DFT results

Cu-site Ga in amorphous Cu<sub>50</sub>Zr<sub>50</sub>, site average / r2SCAN (remark: not checked against measurements; a learned potential made the glass; only 1 site gave a value; sites were chosen for an easy hop of the host's atom) / binding energy with an adjacent copper vacancy, positive when binding is favorable: 0.00 eV